* Mn2Ge (P63/mmc), under biaxial strain of -0.5% in the (0001) plane: OFR2 calculated band gap 0.0 eV
* TiAl5 (C2/m), at the lattice parameters of NiAl5: hybrid DFT (HSE06) calculated band gap 0.0 eV
* La4N2Te3 (C2/c): hybrid DFT (HSE06) calculated band gap 1.8 eV
* Mg4ZnSe5 (R3m), at a pressure of 6 GPa: hybrid DFT (HSE06) calculated band gap 3.4 eV